MgHgTe2 in P3m1, No. 156 | r2SCAN+rVV10 | NN Mg–Te separation 2.78 Å | NN Hg–Te separation 2.83 Å